Compound; Symmetry; Method; Mean atomic volume [Å3/atom]
Ga2Mn; P4/mmm, no. 123; DFT-PBEsol; 15.3